Computed values

Q: What does PBEsol+D3(BJ)-ATM give for trigonal Mg2CaSb2 in P-3m1?
A: The average electron effective mass is 0.30 m_e.

Q: What does PBE+D3 give for tetragonal ordered GaP0.75As0.25 in P-4m2?
A: The lowest optical phonon frequency at Γ (imaginary shown as negative) is 71.57 1/cm.

Q: What does PBE+D3(BJ) give for Hf3Ta2S2Se8 in Cm (+2% biaxial strain in the (010) plane)?
A: The lattice parameter a is 22.49 Å, the b lattice parameter is 3.551 Å, the unit-cell edge length c is 8.893 Å, the ρ_calc is 7.633 g/cm^3, the avg. NN distance r_NN is 2.586 Å and the shortest Hf–X distance (X in the first shell) is 2.516 Å.

Q: What does GFN1-xTB (tight binding) give for bulk Janus 3R-MoSSe (remark: doubtful: it relaxed to a cell whose proportions differ from the given one's by over 8%)?
A: The polycrystalline shear modulus in the Voigt-Reuss-Hill approximation is 28.40 GPa, the isotropic Young's modulus in the Voigt–Reuss–Hill (VRH) scheme is 71.68 GPa, the elastic stiffness constant C11 is 140.2 GPa, the elastic stiffness constant C12 is 35.61 GPa and the elastic stiffness constant C13 is 10.98 GPa.

Task: estimate the DFT (LDA) result for WMo in Cmmm (+1.5% uniaxial strain along [001], other dimensions held).
Answer: electronic DOS in a window of about ±0.2 eV centered on the Fermi energy 0.540 states/eV per atom and ⟨v_F⟩ 7.961 10⁵ m/s

Q: What does DFT-PBEsol give for cubic perovskite HfSrO3 (at p = 5 GPa)?
A: The atomic volume is 13.5 Å³/atom.

Q: What does mBJ give for Hf2Zr3O10 in R-3m (+3% biaxial strain in the (11-20) plane)?
A: The directionally averaged hole effective mass (harmonic mean) is 0.797 m_e.

Q: What does WC give for tetragonal CoMn in P4/mmm (-1% equibiaxial strain in (110))?
A: The total magnetic moment per atom is 0.38 Bohr magnetons per atom.